| Crystal | Space group | System | Theory | Result |
|---|---|---|---|---|
| Sc2O2Se | I4/mmm | pressurized to 9 GPa | DFT (PBEsol) | lattice parameter a 3.514 angstrom; lattice constant c 10.88 angstrom; mass per unit volume 4.963 g/cc; ⟨dNN⟩ 2.229 angstrom; shortest center-to-vertex distance in the Sc coordination polyhedron 2.034 angstrom; distance from scandium to the furthest atom in its first coordination sphere 2.034 angstrom |
| Ga3AlAs2Sb2 | R3m | - | DFT (PBE) | lattice parameter a 4.244 angstrom; lattice constant c 41.46 angstrom; mass per unit volume 4.848 g/cc; ⟨dNN⟩ 2.554 angstrom; shortest center-to-vertex distance in the Sb coordination polyhedron 2.636 angstrom; distance from antimony to the furthest atom in its first coordination sphere 2.695 angstrom |